At the optB86b-vdW level, rhombohedral CuAgIrBr6 in R3 shows an average DOS within approximately ±0.4 eV of the Fermi level of 0.769 states/eV per atom, an electron spin polarization in an energy window around E_F of -19.92 % and a largest local magnetic moment (spin contribution) of 0.318 μ_B.
At the v2-sregTM level, tetragonal ScFeAl5 in P4/mmm (remark: doubtful: the average over energy may be far from the value at the Fermi level itself, and can even change the other way) shows an average DOS within approximately ±0.4 eV of the Fermi level of 0.437 states/eV per atom.
At the WC level, a neutral Sn-on-Ta antisite defect (Sn_Ta) in trigonal Ti3TaSn2 in P-3m1 (cell size N_atoms = 54) shows an average DOS within approximately ±0.4 eV of the Fermi level of 0.859 states/eV per atom.
At the GGA-PBEsol level, monoclinic Ba3Sr3Sn2PbGe3 in C2 shows an average DOS within approximately ±0.4 eV of the Fermi level of 0.444 states/eV per atom and an enthalpy of mixing ΔH_mix from the Amm2 end members BaSrSnGe and BaSrPbGe of 0.225 meV atom⁻¹.
According to GGA-PBEsol, a neutral Ru-on-Ta antisite defect (Ru_Ta) in cubic TaRu2Fe in Fm-3m (cell size N_atoms = 32) (remark: doubtful) has an average DOS within approximately ±0.4 eV of the Fermi level of 0.792 states/eV per atom, an electron spin polarization in an energy window around E_F of -13.18 %, a total spin magnetic moment of the cell of 34.12 μ_B and a largest local magnetic moment (spin contribution) of 3.149 μ_B.
At the HISS+SOC level, Ag2RhI6 in R-3 shows an average DOS within approximately ±0.4 eV of the Fermi level of 0.587 states/eV per atom.
At the GGA-PBEsol level, orthorhombic ZrTiTa2N4 in Pmm2 (ε_biaxial = -1%, strain plane (001) in the ordered-cell basis) shows an average DOS within approximately ±0.4 eV of the Fermi level of 0.359 states/eV per atom.
At the r2SCAN meta-GGA level, rhombohedral Zr4InTe8 in R-3m shows an average DOS within approximately ±0.4 eV of the Fermi level of 0.393 states/eV per atom.
According to HLE17, a neutral Hf-on-As antisite defect (Hf_As) in trigonal Hf6CuAs2 in P31m (cell size N_atoms = 27) has an average DOS within approximately ±0.4 eV of the Fermi level of 0.868 states/eV per atom.
At the HSE12s level, trigonal Au3Ag7In2 in P3m1 shows an average DOS within approximately ±0.4 eV of the Fermi level of 0.279 states/eV per atom.
At the TM level, a neutral H interstitial in Hf6NiSe2 in P31m (27-atom cell) shows an average DOS within approximately ±0.4 eV of the Fermi level of 0.595 states/eV per atom.
According to HSE06 hybrid DFT, a neutral Ta vacancy (V_Ta) (next to 1 Al and 13 Ta) in tetragonal Ta8Al in I4/mmm (cell size N_atoms = 27) has an average DOS within approximately ±0.4 eV of the Fermi level of 0.719 states/eV per atom.